Calculated properties

DFT (r2SCAN) gives V$_{11}$Rh (Immm) an interband ε2 (0.5 eV) of 78, an interband ε2 (0.75 eV) of 36, an interband ε2 (1 eV) of 35, an interband ε2 (1.25 eV) of 32, an interband ε2 (1.5 eV) of 31 and an interband ε2 (2 eV) of 25.

r2SCAN+rVV10 predicts that C$_{11}$H$_{18}$N$_2$O$_2$ (P$\bar{1}$) has an electron mass (along a) of 9.2 m_e and an electron mass (at 3° from c) of 48 m_e.

DFT (r2SCAN) gives Hf4C2BiP (P-6m2) a field gradient Vzz (C) of 0.21 ×10²¹ V/m², a field gradient's asymmetry (C) of 0.00, a field gradient Vzz (Bi) of -50.4 ×10²¹ V/m², a field gradient's asymmetry (Bi) of 0.00, a quadrupole coupling size (Bi) of 514 MHz and a highest NQR line (Bi) of 85.7 MHz.

r2SCAN+rVV10 gives C$_{13}$H$_{11}$IN$_2$O$_4$S (P$\bar{1}$) an electrons per atom (filled shells, N 2p) of 2.8, a band centre from the valence band top (filled shells, N 2p) of -6.50 eV, an electrons per atom (filled shells, S 3p) of 1.5, a band centre from the valence band top (filled shells, S 3p) of -7.53 eV, an electrons per atom (filled shells, I 5p) of 4.9 and a band centre from the valence band top (filled shells, I 5p) of -1.80 eV.

DFT (r2SCAN) gives CaSnB (P$\bar{6}$m2) a states at the Fermi level of 0.31 per eV per atom.

r2SCAN+rVV10 gives Cs$_2$CaZnBi$_2$ (Ibam) a calculated band gap of 0.99 eV.

DFT (r2SCAN) gives Np$_2$Sb (P6$_3$/mmc) a mean interband ε2 from 800 to 2500 nm of 40.

hybrid DFT (HSE06) gives K$_3$PmY$_2$Te$_6$ (C2/m) (remark: 4f levels left out) a calculated band gap of 1.93 eV.

r2SCAN+U gives Na$_2$Cu$_2$Si$_4$O$_{11}$·2H$_2$O (P$\bar{1}$) a mean spins with what they induce (Cu) of 1 μB.

r2SCAN+rVV10 predicts that AgAsP$_2$Se$_6$ (R$\bar{3}$) has an elastic constant (C11) of 69.4 GPa, an elastic constant (C12) of 34.4 GPa, an elastic constant (C13) of 9.5 GPa, an elastic constant (C33) of 27.2 GPa, an elastic constant (C44) of 5.1 GPa and an elastic constant (C14) of 0.1 GPa.

DFT (r2SCAN) gives LaMg$_3$Ni$_2$ (C2/m) a formation energy of -0.11 eV/atom.

r2SCAN+rVV10 gives CdFeCl14 (P1) a calculated least direct gap of 0.30 eV.

r2SCAN+U gives NiIrAsO$_6$ (P$\bar{3}$1c) a states at the Fermi level per eV per atom of its element (Ni 3d) of 0.019, a states at the Fermi level per eV per atom of its element (Ir 5d) of 0.63, a states at the Fermi level per eV per atom of its element (As 4s) of 0.021, a states at the Fermi level per eV per atom of its element (As 4p) of 0.011 and a states at the Fermi level per eV per atom of its element (O 2p) of 0.094.

DFT (r2SCAN) gives Ti$_3$SbN (C2/m) a quadrupole coupling size (N) of 0.631 MHz and a highest NQR line (N) of 0.513 MHz.

hybrid DFT (HSE06) predicts that Tl3La2YS6 (C2/m) has a calculated least direct gap of 2.74 eV, a calculated band gap with spin-orbit coupling of 2.33 eV and a calculated least direct gap with spin-orbit coupling of 2.59 eV.

r2SCAN+rVV10 predicts that CsHoHgTe$_3$ (Cmcm) has a nearest neighbours (Hg–Te) of 2.78 Å, a nearest neighbours (Ho–Te) of 3.10 Å and a nearest neighbours (Cs–Te) of 3.83 Å.

r2SCAN+U predicts that Co1 Mo1 O6 Sr2 (P21/c, No. 14) has an electron mass (along b) of 2.6 m_e, an electron mass (at 8° from the normal to the bc plane) of 2.8 m_e and an electron mass (at 8° from c) of 4.1 m_e.

r2SCAN+rVV10 predicts that C$_{14}$H$_7$ClN$_4$O$_5$ (P$\bar{1}$) has an electrons per atom (filled shells, N 2p) of 2.7, a band centre from the valence band top (filled shells, N 2p) of -5.42 eV, an electrons per atom (filled shells, Cl 3p) of 5.0 and a band centre from the valence band top (filled shells, Cl 3p) of -2.89 eV.

r2SCAN+rVV10 gives Pr$_2$Co$_2$I (P6$_3$/mmc) an electrons per atom (filled shells, Pr 5d) of 2.4, a band centre from the Fermi level (filled shells, Pr 5d) of -2.40 eV, an electrons per atom (filled shells, Co 3d) of 7.7, a band centre from the Fermi level (filled shells, Co 3d) of -2.63 eV, an electrons per atom (filled shells, I 5p) of 5.3 and a band centre from the Fermi level (filled shells, I 5p) of -5.19 eV.

DFT (r2SCAN) predicts that Sc$_4$Ru$_3$Ir (I4/mmm) has a field gradient Vzz (Sc) of 0.29 ×10²¹ V/m², a field gradient's asymmetry (Sc) of 0.65, a quadrupole coupling size (Sc) of 1.54 MHz and a highest NQR line (Sc) of 0.316 MHz.

DFT (r2SCAN) predicts that Y$_2$Ni$_2$Ir$_5$ (R$\bar{3}$m) (remark: metallic, and in good metals electrons carry most of the heat) has a bulk over shear modulus of 2.63, a longitudinal sound speed of 4.85 km/s, a transverse sound speed of 2.44 km/s, a mean sound speed of 2.73 km/s, a Debye temperature of 320 K and a minimum lattice thermal conductivity of 0.84 W/(m K).

DFT (r2SCAN) predicts that Y$_5$Co$_2$Ir (I4/mcm) has an electrons per atom (filled shells, Y 4d) of 2.1, a band centre from the Fermi level (filled shells, Y 4d) of -1.82 eV, an electrons per atom (filled shells, Co 3d) of 7.9, a band centre from the Fermi level (filled shells, Co 3d) of -1.84 eV, an electrons per atom (filled shells, Ir 5d) of 8.1 and a band centre from the Fermi level (filled shells, Ir 5d) of -2.54 eV.

DFT (r2SCAN) gives Mn$_4$AlGeC$_2$ (P$\bar{6}$m2) an interband ε2 (3 eV) of 16 and an interband ε2 (5 eV) of 13.

DFT (r2SCAN) predicts that Mg$_3$PdCu$_2$ (P4/mmm) has an electrons per atom (filled shells, Pd 4d) of 9.7, a band centre from the Fermi level (filled shells, Pd 4d) of -3.23 eV, an electrons per atom (filled shells, Cu 3d) of 9.9 and a band centre from the Fermi level (filled shells, Cu 3d) of -3.11 eV.